Relaxed structures from a DFT study of interstitial O near the interface of amorphous HfO2 on amorphous In3GaZn2O8

They can include metastable forms and reference structures, such as a clean host or a free molecule. Learned potentials proposed many of the starting structures, and made any amorphous part.

A periodic cell (Ga10Hf40In30O161Zn20, charge -1, net moment 1 μB), relaxed in HSE06:
261
Lattice="11 0 0 0 11 0 0 0 26.6804" pbc="T T T"
In 1.675 9.256 0.227
O 4.315 5.779 0.315
O 4.972 0.087 0.579
O 3.44 8.304 0.701
Ga 0.803 4.089 0.762
In 9.607 1.839 0.92
O 10.506 5.417 0.951
Zn 5.023 1.944 1.12
O 0.412 7.791 1.108
O 7.012 5.352 1.441
Zn 6.905 7.441 1.444
O 7.422 9.677 1.461
O 8.86 7.383 1.585
In 9.588 9.428 1.766
In 1.873 0.953 1.939
O 0.571 2.597 1.92
In 4.815 9.53 1.945
O 0.666 10.226 1.881
O 1.927 5.072 1.982
In 3.637 6.545 2.086
Zn 7.18 0.443 2.226
Zn 5.923 4.166 2.437
In 8.879 5.296 2.35
Ga 0.711 6.467 2.401
O 9.207 0.445 2.475
O 3.523 2.173 2.45
O 6.418 2.315 2.516
O 9.148 3.236 2.778
O 5.346 7.648 2.765
O 3.076 10.423 2.931
Zn 3 3.845 3.279
O 2.098 7.369 3.267
O 4.585 5.059 3.445
O 5.747 10.728 3.53
O 10.478 5.994 3.67
In 1.492 9.259 3.679
Zn 4.184 0.855 3.844
O 10.229 9.124 3.878
Zn 7.743 2.444 3.963
In 10.98 3.364 3.997
O 7.877 5.647 4.248
O 0.634 1.293 4.314
In 9.909 0.139 4.51
In 5.735 6.595 4.66
In 9.202 7.415 4.654
O 1.825 3.995 4.773
O 7.244 8.116 4.868
O 7.98 0.694 4.95
In 6.595 9.96 5.301
O 3.441 1.319 5.511
O 9.789 3.686 5.646
O 7.052 3.107 5.687
O 3.797 6.913 5.679
O 1.805 9.307 5.735
Ga 8.077 4.665 5.85
In 2.579 5.265 6.224
In 1.498 1.11 6.254
O 4.703 9.716 6.312
O 6.296 5.528 6.352
O 10.612 0.026 6.529
O 9.871 7.914 6.545
Ga 3.31 8.479 6.505
Ga 4.231 0.409 6.917
Zn 5.493 3.605 6.873
In 7.599 1.43 6.955
Zn 0.28 9.167 6.971
O 7.394 10.366 7.197
O 5.539 1.58 7.402
O 3.819 4.265 7.496
O 8.792 5.298 7.46
O 1.003 5.499 7.495
In 10.557 3.961 7.665
O 2.71 0.279 7.918
O 0.83 2.236 7.927
Ga 9.131 7.032 7.936
O 9.06 2.303 8.07
Zn 6.35 6.052 8.174
O 2.79 8.108 8.238
In 10.285 0.572 8.572
O 7.522 7.547 8.736
O 6.321 4.08 8.811
O 0.457 9.757 8.863
Zn 1.462 6.714 8.985
In 7.011 9.649 9.078
O 10.39 7.008 9.284
Zn 5.407 1.317 9.419
Zn 2.115 1.919 9.369
In 4.293 4.46 9.543
In 2.601 9.774 9.529
O 5.002 10.388 9.57
O 7.276 1.257 9.723
In 8.009 3.354 9.75
O 9.016 10.035 9.729
O 10.022 4.22 9.793
O 5.258 6.41 9.838
O 3.97 2.452 9.896
O 2.65 5.642 10.251
Ga 10.485 8.792 10.256
O 10.406 1.188 10.527
O 1.296 8.02 10.707
O 2.301 0.435 10.753
Ga 9.787 5.892 10.773
In 6.992 7.043 10.995
O 6.632 9.061 11.144
In 8.498 0.571 11.247
O 1.637 2.951 11.194
O 7.998 5.255 11.167
In 3.77 7.159 11.155
O 9.147 7.651 11.32
O 3.556 9.132 11.511
Ga 5.15 10.114 11.543
In 10.597 3.016 11.595
O 8.499 2.693 11.77
Zn 0.741 0.378 11.858
In 3.558 1.906 11.936
O 4.043 4.056 12.124
In 2.03 4.766 12.114
O 10.787 9.679 12.082
O 5.421 0.872 12.214
O 10.87 5.222 12.158
O 5.409 6.746 12.557
In 1.308 8.307 12.779
Zn 8.032 4.194 12.912
O 8.052 10.685 13.023
O 2.621 6.592 13.137
In 9.108 8.786 13.079
O 10.84 1.52 13.172
Ga 4.963 5.098 13.288
O 2.642 1.016 13.598
O 5.194 9.841 13.639
O 6.392 4.127 13.831
O 10.676 7.482 13.837
O 1.235 3.941 13.966
Zn 5.863 8.046 14.016
O 7.724 7.732 14.1
Hf 6.368 0.389 14.222
Zn 3.379 10.353 14.349
O 9.205 4.55 14.408
Hf 10.952 5.571 14.352
O 2.236 8.762 14.628
Zn 9.808 0.739 14.709
Hf 1.212 2.037 14.728
O 4.313 5.31 15.022
O 5.253 1.933 15.072
Hf 3.148 7.016 15.348
O 8.096 0.432 15.4
O 0.528 10.978 15.397
Zn 8.258 6.731 15.596
O 10.452 2.433 15.689
O 4.901 7.995 15.705
Hf 5.828 3.897 15.799
O 1.442 6.011 15.771
O 5.839 10.715 16.149
O 9.972 5.922 16.236
O 2.469 2.367 16.269
O 3.147 10.666 16.318
O 7.505 2.811 16.384
O 6.971 5.435 16.415
Hf 9.271 3.855 16.456
Hf 1.358 9.745 16.704
Hf 4.34 1.201 16.796
O 7.664 7.939 17.093
Hf 7.843 0.931 17.326
O 4.614 3.405 17.344
O 2.539 7.908 17.262
O 10.798 8.276 17.345
Hf 5.852 8.945 17.279
O 0.181 4.118 17.636
Hf 0.557 6.367 17.615
O 9.555 10.693 17.692
Hf 2.082 3.319 18.006
O 5.951 1.3 18.241
O 8.68 4.655 18.239
O 9.252 2.073 18.292
Hf 7.097 5.993 18.386
O 5.323 7.274 18.374
Hf 9.078 8.822 18.368
O 2.229 5.426 18.459
O 7.273 10.08 18.48
O 1.377 10.596 18.519
O 3.39 1.691 18.597
O 4.642 9.743 18.757
O 0.91 2.084 19.112
Hf 3.532 8.024 19.191
Hf 10.531 0.523 19.312
O 6.115 4.644 19.345
Hf 5.121 2.942 19.425
Hf 10.045 3.659 19.487
O 10.718 5.841 19.537
O 8.373 7.174 19.5
O 3.02 3.998 19.816
O 1.537 7.676 19.792
O 10.202 9.396 19.936
Hf 6.262 0.012 20.148
Hf 2.627 0.559 20.092
O 6.823 2.119 20.418
Hf 1.627 5.67 20.563
O 3.802 6.624 20.629
O 9.93 1.917 20.75
O 4.549 1.07 20.75
O 8.683 4.455 20.814
O 2.992 9.585 20.767
O 0.792 0.121 21.034
O 8.046 10.805 20.968
O 0.477 4 21.055
Hf 9.334 6.331 21.186
Hf 0.777 9.002 21.239
O 4.945 3.63 21.41
O 2.391 2.012 21.63
O 5.866 9.667 21.706
Hf 7.206 3.445 21.86
O 0.162 6.976 21.896
Hf 0.431 2.139 22.053
O 8.061 7.662 22.06
Hf 4.479 5.572 22.251
O 6.513 5.328 22.432
O 2.337 5.658 22.462
Hf 8.018 9.604 22.514
Hf 4.051 9.229 22.646
Hf 4.143 2.179 22.725
O 10.133 9.403 22.746
O 2.031 8.575 22.866
O 9.016 5.565 23.123
O 4.026 0.138 23.201
O 6.151 2.263 23.289
O 8.674 2.808 23.251
O 4.826 7.39 23.266
O 4.022 4.112 23.639
O 0.633 0.67 23.706
O 0.349 3.217 23.799
Hf 7.353 6.654 23.814
Hf 1.372 6.862 23.773
O 8.557 10.973 24.156
O 7.285 8.663 24.292
Hf 9.663 4.249 24.53
Hf 10.45 10.242 24.58
Hf 7.519 1.739 24.686
O 3.219 1.945 24.665
O 3.836 9.236 24.838
O 10.997 5.904 24.944
O 6.1 0.207 24.975
O 5.82 5.868 25.014
O 2.843 6.31 25.003
O 0.566 8.518 25.205
Hf 4.097 0.172 25.313
Hf 1.116 1.913 25.27
O 8.458 6.202 25.523
O 8.07 3.49 25.594
Hf 3.806 4.327 25.603
Hf 4.512 7.394 25.577
Hf 7.292 9.888 26.047
O 10.777 0.588 26.133
O 10.589 3.15 26.211
O 9.294 9.162 26.185
O 2.124 3.532 26.3
Zn 6.768 4.723 26.308
Hf 10.065 7.122 26.34
O 5.272 3.229 26.409
O 2.322 0.307 26.504
O 7.926 0.943 26.639
O 6.012 8.344 26.6

A periodic cell (Ga10Hf40In30O161Zn20, charge -2), relaxed in HSE06:
261
Lattice="11 0 0 0 11 0 0 0 26.6804" pbc="T T T"
O 4.375 5.857 0.315
In 1.757 9.27 0.262
O 5.046 0.114 0.611
O 3.518 8.334 0.744
Ga 0.841 4.104 0.782
In 9.656 1.864 0.958
O 10.548 5.43 0.971
O 0.486 7.788 1.141
Zn 5.026 1.964 1.156
O 7.064 5.376 1.409
Zn 6.949 7.46 1.415
O 7.443 9.683 1.467
O 8.906 7.394 1.617
In 9.626 9.433 1.795
O 0.709 10.226 1.909
In 1.9 0.961 1.968
O 0.619 2.626 1.954
O 1.983 5.095 1.98
In 4.87 9.558 1.981
In 3.682 6.576 2.101
Zn 7.214 0.479 2.177
Zn 5.951 4.182 2.363
In 8.912 5.3 2.353
Ga 0.759 6.468 2.435
O 9.242 0.444 2.489
O 3.548 2.179 2.488
O 6.454 2.334 2.516
O 9.177 3.238 2.777
O 5.406 7.663 2.764
O 3.118 10.43 2.955
Zn 3.039 3.868 3.285
O 2.144 7.372 3.304
O 4.634 5.068 3.416
O 5.789 10.758 3.539
O 10.515 5.979 3.686
In 1.525 9.264 3.688
Zn 4.215 0.864 3.874
O 10.256 9.119 3.893
Zn 7.764 2.442 3.966
In 0.009 3.364 4.012
O 7.902 5.639 4.244
O 0.663 1.286 4.319
In 9.93 0.138 4.519
In 9.225 7.406 4.647
In 5.768 6.585 4.654
O 1.853 4.012 4.764
O 7.269 8.109 4.87
O 8.004 0.694 4.952
In 6.621 9.954 5.295
O 3.46 1.311 5.536
O 9.792 3.659 5.64
O 7.053 3.094 5.683
O 3.823 6.9 5.668
O 1.824 9.308 5.737
Ga 8.081 4.65 5.846
In 2.592 5.266 6.234
In 1.515 1.075 6.263
O 6.305 5.513 6.343
O 4.722 9.7 6.299
O 10.624 0.004 6.524
O 9.881 7.895 6.539
Ga 3.329 8.465 6.494
Ga 4.246 0.381 6.937
Zn 5.497 3.58 6.869
In 7.601 1.414 6.95
Zn 0.292 9.142 6.965
O 7.412 10.348 7.187
O 5.55 1.56 7.407
O 8.798 5.279 7.446
O 3.829 4.251 7.489
O 0.993 5.478 7.477
In 10.554 3.934 7.668
O 2.714 0.238 7.915
O 0.831 2.212 7.913
Ga 9.111 7.017 7.917
O 9.061 2.278 8.058
Zn 6.334 6.022 8.173
O 2.781 8.076 8.207
In 10.272 0.545 8.566
O 7.501 7.526 8.706
O 6.319 4.046 8.799
O 0.445 9.734 8.845
Zn 1.448 6.683 8.971
In 7.004 9.619 9.066
O 10.362 6.981 9.268
Zn 5.417 1.289 9.434
Zn 2.093 1.882 9.37
In 4.292 4.415 9.545
In 2.59 9.729 9.52
O 5.022 10.362 9.541
O 7.287 1.224 9.724
O 9.003 10.006 9.706
In 8.001 3.313 9.751
O 9.997 4.183 9.778
O 5.248 6.373 9.834
O 3.96 2.406 9.878
O 2.636 5.591 10.206
Ga 10.452 8.762 10.223
O 10.387 1.162 10.516
O 1.288 7.988 10.645
O 2.28 0.39 10.739
Ga 9.74 5.851 10.742
In 6.958 7.009 11.009
O 1.607 2.901 11.146
O 6.646 9.041 11.143
O 7.957 5.209 11.156
In 3.74 7.103 11.15
In 8.499 0.528 11.261
O 9.1 7.604 11.298
O 3.571 9.089 11.43
Ga 5.151 10.074 11.537
In 10.577 2.972 11.63
Zn 0.722 0.326 11.848
O 8.476 2.654 11.769
In 3.536 1.864 11.92
O 10.738 9.629 12.017
O 4.037 4.015 12.089
In 2.006 4.703 12.068
O 10.838 5.19 12.104
O 5.404 0.845 12.194
O 5.379 6.717 12.558
In 1.248 8.238 12.704
Zn 7.965 4.137 12.91
O 2.58 6.511 13.036
In 9.064 8.74 13.063
O 8.059 10.664 13.057
O 10.784 1.435 13.154
Ga 4.911 5.066 13.291
O 2.6 0.979 13.559
O 5.176 9.809 13.61
O 10.629 7.436 13.782
O 1.144 3.832 13.865
O 6.349 4.123 13.862
Zn 5.806 8.011 14.039
O 7.674 7.71 14.111
Hf 6.323 0.383 14.233
Hf 10.885 5.502 14.272
Zn 3.337 10.323 14.307
O 9.176 4.439 14.378
O 2.28 8.715 14.413
Zn 9.743 0.672 14.709
Hf 1.161 1.965 14.724
O 4.249 5.285 15.006
O 5.228 1.925 15.087
Hf 3.035 7.007 15.289
O 8.016 0.487 15.431
O 0.449 10.889 15.367
O 1.381 5.88 15.62
Zn 8.206 6.743 15.637
O 10.416 2.371 15.681
O 4.827 7.942 15.732
Hf 5.761 3.912 15.833
O 9.923 5.91 16.15
O 5.763 10.673 16.107
O 2.442 2.332 16.217
O 3.05 10.619 16.267
O 7.459 2.867 16.429
Hf 9.28 3.829 16.452
O 6.86 5.489 16.455
Hf 4.252 1.141 16.78
Hf 1.276 9.729 16.772
O 2.203 7.866 16.986
O 7.632 7.982 17.109
Hf 5.785 8.928 17.241
O 4.491 3.436 17.343
Hf 7.781 0.992 17.361
O 10.678 8.293 17.43
Hf 0.557 6.383 17.488
O 0.176 4.114 17.59
O 9.472 10.729 17.725
Hf 2.162 3.393 17.963
O 5.871 1.322 18.222
O 9.243 2.142 18.244
O 8.719 4.726 18.216
O 2.186 5.475 18.283
Hf 7.1 5.987 18.421
Hf 9.005 8.848 18.431
O 3.325 1.618 18.526
O 5.383 7.381 18.522
O 7.211 10.122 18.539
O 4.556 9.877 18.602
O 1.251 10.621 18.562
O 0.897 2.145 19.123
Hf 10.495 0.605 19.274
O 6.131 4.605 19.324
Hf 4.984 2.994 19.446
Hf 10.095 3.71 19.452
O 10.852 5.886 19.532
O 8.404 7.165 19.526
Hf 3.886 8.208 19.697
O 3.055 3.817 19.795
O 1.839 7.702 19.956
Hf 5.994 10.964 20.05
Hf 2.465 0.765 20.135
O 10.057 9.474 20.066
O 6.761 2.07 20.406
Hf 1.871 5.545 20.397
O 4.432 1.144 20.748
O 9.829 1.974 20.709
O 3.974 6.421 20.673
O 8.706 4.475 20.792
O 2.775 9.849 20.883
O 0.632 0.242 21.056
O 0.49 4.013 21.063
O 5.143 9.148 21.053
Hf 9.434 6.325 21.157
Hf 0.802 9.056 21.213
O 7.405 10.652 21.38
O 5.014 3.655 21.478
O 2.312 2.009 21.826
Hf 7.223 3.402 21.788
O 0.136 7.109 21.952
Hf 0.311 2.2 22.092
O 8.161 7.654 22.081
O 6.589 5.341 22.445
Hf 4.554 5.579 22.394
O 2.364 5.664 22.418
Hf 8.328 9.549 22.634
Hf 4.162 2.195 22.733
Hf 3.925 9.276 22.709
O 10.321 9.479 22.836
O 2.028 8.599 22.903
O 9.098 5.55 23.126
O 4.271 0.149 23.218
O 8.816 2.75 23.222
O 6.219 2.319 23.329
O 4.819 7.491 23.329
O 4.024 4.085 23.697
Hf 1.384 6.828 23.699
O 0.669 0.712 23.775
Hf 7.449 6.637 23.806
O 0.419 3.268 23.853
O 7.429 8.683 24.267
O 8.688 10.959 24.266
Hf 9.724 4.259 24.537
Hf 7.609 1.744 24.654
O 3.262 1.9 24.687
Hf 10.584 10.277 24.707
O 3.78 9.296 24.921
O 6.196 0.214 25.006
O 0.055 5.916 24.965
O 5.839 5.881 24.966
O 2.891 6.317 24.979
Hf 1.19 1.945 25.296
O 0.633 8.527 25.268
Hf 4.189 0.2 25.357
O 8.089 3.511 25.54
O 8.52 6.22 25.536
Hf 3.835 4.394 25.646
Hf 4.539 7.439 25.567
Hf 7.386 9.911 26.053
O 10.879 0.621 26.229
O 10.624 3.172 26.242
O 2.178 3.556 26.331
Zn 6.806 4.75 26.274
O 9.375 9.174 26.251
Hf 10.145 7.129 26.366
O 5.279 3.308 26.511
O 6.1 8.351 26.523
O 2.401 0.329 26.566
O 7.989 0.978 26.669
